Simulation summary

Q: What does r²SCAN give for vanadium on the Ti site (site 1 of 2) in HfZrTi₂O₈ (No. 8) (1 in 6)?
A: The calculated widest band gap in the vicinity of the Fermi level is 1.693 eV and the calculated gap between the highest occupied and lowest unoccupied levels is 0.905 eV.

Q: What does HSE06@PBE give for scheelite-type SrMoO₄ (No. 88)?
A: The calculated widest band gap in the vicinity of the Fermi level is 5.524 eV and the calculated gap between the highest occupied and lowest unoccupied levels is 5.524 eV.

Q: What does r²SCAN give for GaAl₇N₈ (No. 6)?
A: The calculated widest band gap in the vicinity of the Fermi level is 4.470 eV and the calculated gap between the highest occupied and lowest unoccupied levels is 4.470 eV.

Q: What does LDA give for HfSnS4 (P3m1)?
A: The calculated widest band gap in the vicinity of the Fermi level is 1.007 eV and the calculated gap between the highest occupied and lowest unoccupied levels is 1.007 eV.